Simulation summary

We ran r2SCAN+rVV10 on the reaction Se-Se + H2 → Se-H + H-Se of one molecule with one Se-Se bond in amorphous phase of As2Se3 (at one 2.36 Å bond picked as typical, with the attacked Se bonded to 1 Se and 1 As, and the leaving Se to 1 Se and 1 As at an angle of 108° to the bond, with the molecule beside it, before it reacts) (remark: a learned potential made the glass) and found that its Bader charge on the attacked Se atom is -0.20 e, its AIM charge on the departing selenium atom is -0.16 e, its Bader charge of the molecule-derived attacking H is 0.01 e and its transferred-H Bader charge is -0.06 e.